formula & symmetry & system & method & remark & result \\
\hline
baddeleyite-type HfO2 & - & complex of nitrogen on the oxygen site and lithium in an interstitial position, charge -1, spin 1/2, on the O site with 4 Hf at a mean 2.20 Å, about C1 symmetry, nucleus: O with 4 Hf at 2.10 to 2.27 Å, 2.22 Å from the atom with the most spin & PBEsol on HSE06 geometries & this charge is never the stable one; the sign means little, as η is near 1 & ¹⁷O quadrupolar coupling constant CQ -0.38 MHz \\
cleavage of the In–N bond by aqueous F⁻ in the InCl2(H2O)-NHIn(OH)2(H2O) cluster model of InN & - & 3 added explicit waters, c(etchant) = 1 mol/L, via initial addition of the new group to the metal & r2SCAN-D4/SMD//B3LYP-D4 & this method missed its lab check; the metal has fewer neighbors than in many solids, so may react far more easily than its film; the metal may hold too few waters; ωB97M-V's barriers on metals are below measured ones; forms with a further bridge, which can be much lower, were left out & maximum Gibbs energy rise from the reactants or any minimum to a later transition state at 25 °C 67.8 kJ/mol; log10 of the pseudo-first-order Eyring rate constant per bond in s⁻¹ at 25 °C and 1 mol/L etchant 0.9 \\
m-phase HfO2(010) film between TiN(001) contacts with 3.7 added oxygen atoms per square nanometer & - & added N atom (bonded to 1 Ti at 1.84 Å and 3 Hf at 2.18 to 2.63 Å; 2.1 Å into the monoclinic HfO2(010) from the electrode's outer plane) at N on O's site (2.1 Å into the monoclinic HfO2(010) from the electrode's outer plane) in a stack & PBEsol ΔSCF on r2SCAN geometries & atoms' shifts narrowly missed their lab check; one small model of the interface & N 1s CEBE (zero at EF, scale calibrated to one measured line) 396.09 eV; N 1s XPS peak shift on the binding-energy scale, measured from the mean position inside the defect-free electrode -1.29 eV; initial-state contribution to the N 1s core-level shift relative to the mean line position inside the electrode without the defect -1.58 eV; N 1s final-state shift vs. the mean peak position in the electrode interior in the absence of the defect 0.29 eV \\
amorphous In-Ga-Zn-O (In:Ga:Zn = 4:1:1) & - & O atom (neighbours In at 2.09 Å (which has 4 O), In at 2.17 Å (6 O), In at 2.19 Å (5 O), In at 2.27 Å (6 O)), sample 7, generated by quenching, no defect introduced, smeared by 1 eV, energy axis anchored to the peak position measured for ZnO & r2SCAN with a full core hole & such values missed their lab check; a learned potential made the glass & O K-edge absorption onset at a cross section of 0.25 Mb 531.73 eV; O K-edge XAS centroid (528–548 eV) 538.09 eV; oxygen K-edge absorption peak energy (1st of 3 peaks) 533.4 eV; photon energy of O K-edge absorption peak 2 of 3 536.7 eV; energy position of peak 3 of 3 in the O K-edge absorption spectrum 538.7 eV \\
ordered Hf0.5Zr0.5O2 & Pc, #7 & carbon on the oxygen site, 1Hf+2Zr-coordinated O site (mean 2.11 Å), net spin polarization 1 μB in the +1 charge state and 0 μB in the 0 charge state, +1 state taken in its metastable configuration & HSE06 & one charge is never the lowest (negative U); such barriers missed their lab check, and real ones can be far lower & classical electron-capture energy barrier from the crossing of the configuration-coordinate curves, initial charge +1 0.73 eV; non-radiative electron-capture barrier by Marcus theory, starting from charge state +1 0.53 eV \\
α-cristobalite SiO2 (101) with a trimethylsiloxy grafting density of 2.4 nm⁻² and a surface OH density of 2.4 nm⁻² & - & reacted trifluoroacetylacetone (enol) (turned into C6H8F3O2 (with CH3 from the slab, on Si)), surface coverage 0.61 nm⁻² & r2SCAN on r2SCAN+rVV10 geometries & one of several forms of this termination; other products may be lower & change in vacuum level on adsorption (after minus before) 0.30 eV \\
bare monoclinic ZrO2(-111) & - & ordered monolayer of the thiol C7H8S (R-SH → RS* + H*, R = benzyl, H* on a surface anion), 2.25 molecules per nm², 1 per cell & BEEF-vdW on rev-vdW-DF2 geometries & not checked against measurements & ΔE_rxn per molecule (vs uncoated surface + gas, negative if favourable) -1.30 eV \\
the reactant complex of the gas-phase protolysis ReCl5 + (CH3)2NNH2 → Re(CH3N(CH3)NH)Cl4 + HCl & - & triplet & ωB97X-D3(BJ) & - & d(H–Cl) for the bond formed by the reaction 2.82 Å; H–Cl Mayer BO (bond made in the reaction) 0.00 \\
gaseous Ir(EtCp) & - & name: (ethylcyclopentadienyl)iridium & G0W0@ωB97X-D3(BJ)//ωB97X-D3(BJ) & not checked against measurements & binding energy of the occupied level numbered 19 from the HOMO, degenerate sets counted once 15.4 eV; binding energy of the occupied level numbered 20 from the HOMO, degenerate sets counted once 16.8 eV; binding energy of the occupied level numbered 21 from the HOMO, degenerate sets counted once 17.8 eV; binding energy of the occupied level numbered 22 from the HOMO, degenerate sets counted once 18.0 eV; binding energy of the occupied level numbered 23 from the HOMO, degenerate sets counted once 20.4 eV; binding energy of the occupied level numbered 24 from the HOMO, degenerate sets counted once 22.5 eV \\
Si₂=Se• centre in place of the Si₂=N• dangling bond near the interface of Si3N4 on the polar faces of Al0.25Ga0.75N & - & 1.8 Å into amorphous Si3N4 from interface 2 (N face, (000-1), of Al0.25Ga0.75N) & TASK & one site in one model; the glass itself may hold the carrier; the same calculation in HSE06 missed its lab check & E(+1/0) − EV, with EV of Al0.25Ga0.75N 0.86 eV \\
NbB2 & P6/mmm & Os migration by the vacancy mechanism, on Nb's site, paired with a vacancy of Nb & PBEsol on r2SCAN geometries & not checked against measurements & binding energy of the solute–vacancy pair (positive values mean binding) 0.10 eV \\
first transition state in the aqueous cleavage of the Si-N bond of Si(NH2)3-N(SiH3)2 (a cluster model of silicon nitride) by H2O2 (keeping its O-O bond) & - & 3 further explicit waters, etchant at 1 mol/L, associative path; at this point: Si-O forms & ωB97M-V/SMD//B3LYP-D4 & - & Wiberg bond index (WBI) for the Si-N bond to the departing group 0.75; q_IAO(central Si) 1.73 e; IAO-derived partial atomic charge on the N being displaced -1.32 e; bond order (Wiberg) of the nascent Si–O bond 0.14 \\
SiO2/4H-SiC(11-20) interface with one nearby Si atom replaced by C & - & 2.0 Å into the amorphous SiO2 from interface 2, at a site bonded to 1 C + 3 O & TASK & one site in one model; not converged with the cell's size; the same calculation in HSE06 missed its lab check & thermodynamic charge-state transition energy (0/-2) measured from the valence band top of 4H-SiC 2.77 eV \\
OH⁻-induced splitting of the Si–N bond of the water-solvated silicon nitride cluster SiF3-NHSiF3 & - & associative pathway, 3 additional explicit waters, etchant concentration 1 mol/L & ωB97M-V/SMD//B3LYP-D4 & this method missed its lab check; in ωB97M-V/SMD it lies below a neighboring minimum, so is no barrier from that side & ΔG(separated reactants → transition state 2) for forming the Si–O bond at 25 °C -68.3 kJ/mol \\
fluorite CaF2 & - & complex of oxygen on the fluorine site and a fluorine vacancy, lowest-energy configuration for each charge state & HSE06 & not checked against measurements & defect relaxation volume for q = 0 1.2 Å^3; lower bound over defect orientations of the formation energy change per unit tensile biaxial strain in the (001) plane, defect charge 0 -20 meV/%; max. slope of formation energy vs. (001) biaxial tensile strain across orientational variants of the defect, charge 0 -4 meV/%; rate of change of the formation energy with uniaxial-stress tensile strain along [110], q = 0, lowest value over orientations -5 meV/%; rate of change of the formation energy with uniaxial-stress tensile strain along [110], q = 0, highest value over orientations -1 meV/% \\
fluorinated rutile SnO2(110) slab with 9.3 surface F per nm² & - & reaction Sn* + 4 F* + 4 CH3SH(g) → Sn vacancy + Sn(SCH3)4(g) + 4 HF(g) at a top Sn atom (originally bonded to 5 O and 1 F), 1.29 nm^2 surface supercell & ωB97M-V//r2SCAN+rVV10 & r2SCAN+rVV10 missed its lab check on which materials etch; sensitive to the slab's thickness & overall ΔE per removed atom 5.34 eV \\